Simulation summary

- HfZrSe4 (I-4m2), +2.25% biaxial strain in (001), no Poisson relaxation: PET-OMat-S (machine-learned potential) energy relative to the unstrained cell 15.41 meV/atom, mean in-plane stress, positive in tension 3.778 GPa
- Ge9Si (R3m), biaxial ε∥ = -1.2%, (0001) plane: Tersoff (force field) energy relative to the unstrained cell 3.882 meV/atom, mean in-plane stress, positive in tension -2.354 GPa
- TaW (Cmme), biaxial ε∥ = -0.5%, (100) plane: PET-OMAD-S (machine-learned potential) energy relative to the unstrained cell 0.753 meV/atom, mean in-plane stress, positive in tension -1.453 GPa
- Mg2GeSiN4 (Pc), -0.75% uniaxial strain along [010]: PET-OMat-S (machine-learned potential) energy relative to the unstrained cell 0.457 meV/atom, uniaxial stress, positive in tension -1.691 GPa
- chalcopyrite AgGaS2 (I-42d), +1% biaxial strain in the (001) plane: LDA energy relative to the unstrained cell 0.837 meV/atom, mean in-plane stress, positive in tension 0.702 GPa
- PbCd2F6 (I4/mmm), biaxial ε∥ = -1.5%, (001) plane: PET-MAD-S 1.6 (machine-learned potential) energy relative to the unstrained cell 3.263 meV/atom, mean in-plane stress, positive in tension -2.456 GPa
- InGaSeTe (Fmmm), uniaxial ε_[100] = +3.6%, ε⊥ = 0: PBE energy relative to the unstrained cell 6.998 meV/atom
- HfZrS4 (P-3m1), biaxial ε∥ = -0.8%, (0001) plane: MACE-MPA-0+D3(BJ) (machine-learned potential) energy relative to the unstrained cell 1.596 meV/atom, mean in-plane stress, positive in tension -1.497 GPa